Computed values

Task: estimate the r²SCAN result for tetragonal Ba₂LaRh intermetallic (space group P4/nmm).
Answer: energy of formation -0.35 eV per atom

Q: What does vdW-DF2 give for Ti3Ru2Pt (space group P4/mmm) (remark: doubtful: it includes the strain energy of another functional's geometry)?
A: The energy of formation is -0.69 eV per atom.

Q: What does GGA-PBEsol give for Li4Si2Se3S3 (space group P1)?
A: The energy of formation is -0.96 eV per atom.

Task: estimate the HSE result for trigonal Co₃PtNi₂ intermetallic (space group P3m1) (remark: doubtful: it includes the strain energy of another functional's geometry).
Answer: energy of formation -0.10 eV per atom

Task: estimate the HSE result for monoclinic barium iridium oxide Ba₆IrO₂ (space group C2/m) (remark: doubtful: it includes the strain energy of another functional's geometry).
Answer: energy of formation -1.18 eV per atom

Task: estimate the WC result for tetragonal barium tin germanide BaSn₂Ge (space group I4̄2m) (remark: doubtful: it includes the strain energy of another functional's geometry).
Answer: energy of formation -0.49 eV per atom

Task: estimate the rev-vdW-DF2 result for triclinic OsHBr₄Cl₂ (space group P1̄).
Answer: energy of formation -0.40 eV per atom

Q: What does r2SCAN+D3(BJ)-ATM give for X1-La₂SiO₅ (remark: doubtful: it includes the strain energy of another functional's geometry)?
A: The energy of formation is -3.64 eV per atom.